Calculated properties

At the r2SCAN ΔSCF on r2SCAN+rVV10 geometries level, an O atom (in C11H21O2; bonded to H and C; donating an H bond to O) of reacted 2,2,6,6-tetramethyl-3,5-heptanedione (enol) (turned into C11H21O2 (with H from the slab, on Si)) on H-terminated Si(100)-(2×1) (one H per dimer atom) (θ = 0.42 nm⁻²) (remark: its lab check passed, but had no case like this; other products may be lower) shows an O 1s BE (vs. E_vac of the adsorbate-free surface, one-point calibration to experiment) of 537.26 eV. According to r2SCAN+rVV10//rev-vdW-DF2, the step from cyclo[C(CH2CH3)(O)CHCCHCH]* and O* (initial state) to cyclo[C(CH2CH3)(O)CCCHCH]* and OH* (final state) on the Rh(211) facet (remark: not checked against measurements; the slab's lower magnetic state isn't used) has a surface reaction energy ΔE, each adsorbate in its own cell of -0.39 eV. According to DFT-r2SCAN, polar orthorhombic (Pca21) HfO2 with N on 1.56% of the anion sites and F on 1.56% of the anion sites (fully relaxed Hf32O62NF supercell) has an average low-frequency dielectric constant at constant strain of 21.4, a clamped static relative permittivity along a (long axis) of 19.1, a static dielectric constant along b at fixed strain of 23.1 and a clamped static relative permittivity along the polar axis c of 22.1. At the rev-vdW-DF2 level, Al_4 on clean α-Al2O3(0001) (most favorable adsorption geometry found, cluster unreacted with the surface) (remark: the same calculation in r2SCAN+rVV10 missed its lab check) shows an energy released per atom when isolated adatoms aggregate into the cluster (positive if exothermic) of 0.30 eV, a detachment energy of one atom to an isolated adatom of 0.65 eV, an E_form per atom (vs. bulk metal) of 0.42 eV, an energy released per atom on forming the adsorbed cluster from free gas-phase atoms (positive if exothermic) of 2.93 eV and a fragmentation energy into adsorbed clusters of 2 and 2 atoms of 1.25 eV. At the r2SCAN+rVV10 level, isolated Nb atom on a suspended pristine 1H-MoS2 monolayer (adatom at its binding site) (remark: this method missed its lab check) shows a perpendicular distance from the mid-plane of the sheet of 2.93 angstrom. According to r2SCAN+rVV10//rev-vdW-DF2, the reaction Mo(CO)3* → Mo(CO)2* + CO* on Si-terminated Mo3Si(110) (remark: this method puts whole depositions too far uphill) has a surface reaction energy ΔE, each adsorbate in its own cell of 0.32 eV. At the r2SCAN + dilute-defect thermodynamics level, CuAl in C2/m, #12 (0.2 at.% excess Cu, monoclinic angle β = 125°) (remark: this method missed its lab check on diffusion in compounds) shows an Ea,eff(V_Al, ∥b, 300 °C), formation + migration of 1.54 eV, an Ea,eff(V_Cu, ∥b, 300 °C), formation + migration of 2.09 eV, a Q_eff for Al interstitial-mediated diffusion, ∥ b, 300 °C (E_f + Em) of 2.05 eV and a Q_eff for Cu interstitial-mediated diffusion, ∥ b, 300 °C (E_f + Em) of 1.66 eV. According to HSE06 + Boltzmann transport with a constant mean free path, Pt2B in P63/mmc, #194 (crystal structure from r2SCAN) (remark: the same calculation in r2SCAN missed its lab check; the lattice has imaginary phonons at 295 K in one or more functionals) has an ordinary RH (B ∥ a, B → 0, 295 K) of 1.14 ×10⁻¹⁰ m³/C, a 295 K low-field ordinary Hall coefficient (B along c, electrons negative, holes positive) of 1.11 ×10⁻¹⁰ m³/C and an orientationally averaged weak-field ordinary Hall coefficient at 295 K of 1.13 ×10⁻¹⁰ m³/C. At the PBEsol ΔSCF on r2SCAN+rVV10 geometries level, a Cl atom (bonded to Zn, and to Zn of the surface) of intact adsorbed ZnCl2 on amorphous InGaZnO4 with a surface OH density of 6.9 nm⁻² (θ = 0.86 nm⁻²) (remark: its lab check passed, but had no case like this; one small patch, and a learned potential made the glass; the surface is metastable, as it has a lower form; a bond of the surface opens) shows a Cl 2p3/2 BE (vs. E_vac of the adsorbate-free surface, one-point calibration to experiment) of 203.90 eV. According to r2SCAN ΔSCF on r2SCAN+rVV10 geometries, a Hf atom (bonded to 4 Cl, and to O of the surface) of intact adsorbed HfCl4 on O-precovered Ru(0001) (0.25 ML, hcp sites, 2×2) (θ = 0.99 nm⁻²) (remark: its lab check passed, but had no case like this; its calibration, in a metal, may not carry over; less sure for a transition metal in a compound) has a Hf 4f7/2 binding energy (referenced to the Fermi level, calibrated to one measured line) of 16.25 eV. According to DFT-r2SCAN, La5Pb3P in P63/mcm, #193 (crystal structure from r2SCAN) (remark: its Fermi surface is small, so slight doping could change this greatly) has a Fermi velocity averaged over the Fermi surface of 2.02 ×10⁵ m/s. At the HSE06 on r2SCAN geometries level, an O atom (bonded to 3 In; to 4 In without the defect; 1.98 Å from the defect) at an O vacancy (charge 0; the missing O was bonded to 4 In; nearest metals In at 1.8 Å, In at 2.2 Å, In at 2.9 Å, In at 3.0 Å and In at 3.1 Å) in amorphous In2O3 (a-In2O3) (remark: such values missed their lab check; a learned potential made the glass; it may ionize in a larger cell; includes a lasting rearrangement of the glass) shows a ¹⁷O NMR quadrupolar coupling parameter C_Q of -3.82 MHz. According to r2SCAN+rVV10//rev-vdW-DF2, dissociation of adsorbed C2H6 into 2 adsorbed CH3 on Ir(211) (remark: the same calculation in rev-vdW-DF2 missed its lab check) has a forward barrier Ea,fwd, referenced to the adsorbed reactant of 1.45 eV and an energy of the activated complex relative to the reactant in the gas phase of 0.88 eV. According to DFT (LDA), a 5-layer stack of MoS2 in AbA BcB CaC AcA BaB stacking (stacking order: bottom → top, anions: uppercase) (remark: not checked against measurements) has a lattice constant (fixed at the monolayer value) of 3.120 angstrom, a change in electrostatic potential from the bottom vacuum to the top vacuum of -83.1 mV and a P_2D (out of plane, positive upward) of -0.736 pC/m. At the DFT-r2SCAN level, W on Ni's site in Ni2Si in Pnma (the 4c Ni site whose nearest neighbor is Si at 2.29 Å) (remark: not checked against measurements) shows a relative formation energy of W (most stable site = 0) under extreme Ni-rich conditions, at which a native defect forms at no energy cost of 0.86 eV, a relative formation energy of W (most stable site = 0) under extreme Si-rich conditions, at which a native defect forms at no energy cost of 0.56 eV and a defect formation energy relative to the lowest-energy W site, with chemical potentials halfway between their extremes of 0.56 eV. According to r2SCAN+rVV10, tetragonal (P42/nmc) ZrO2 with Al on 12.5% of the cation sites and F on 6.25% of the anion sites (stress-free, one quasi-random Zr28Al4O60F4 cell) (remark: this method missed its lab check; the tetragonal cell is distorted, and is tetragonal only on average) has an average low-frequency dielectric constant at constant strain of 35.7, a minimum principal value of the static relative permittivity tensor at fixed strain of 18.4, a middle principal static relative permittivity at fixed strain of 40.8 and a maximum principal value of the clamped static dielectric tensor (constant strain) of 47.8.